Within PBEsol on HSE06 geometries, the Li_Al-Ge_Al complex in wurtzite aluminium nitride (charge +1, spin 1, about C1 symmetry, nucleus: Al with 4 N at 1.86 to 1.90 Å, 4.61 Å from the atom with the most spin) (remark: the ground state is unsure; the isotropic part lacks core polarization) is found to have an isotropic hyperfine parameter a for ²⁷Al of -10.1 MHz and a ²⁷Al dipolar hyperfine coupling b (A_∥ = a_iso + 2b) of 0.47 MHz.